monoclinic PdAu4In [C2/m, No. 12], (100) facet, 4.3 Å thick layer
functional: DFT (LDA)
remark: doubtful
workfunction: 5.16 eV

monoclinic V4O9Br [Cm, No. 8], closely spaced dopants
functional: PET-OMat-S (machine-learned potential)
pairwise interaction energy ΔE_int (positive = repulsive): 0.583 eV

rhombohedral SnGe15 [R3m, No. 160], neutral vacancy on the germanium sublattice (site 14 of 15), supercell of 48 atoms, under tin-rich conditions
functional: SevenNet-l3i5 (machine-learned potential)
energy of formation: 1.66 eV

monoclinic In3Ga3N2As4 [Cm, No. 8], neutral vacancy on the arsenic sublattice (site 3 of 3), simulation box of 36 atoms
functional: hybrid DFT (HSE06)
computed maximum bandgap in the neighbourhood of the Fermi energy: 0.436 eV
computed energy of the lowest unoccupied state relative to the highest occupied state: 0.000 eV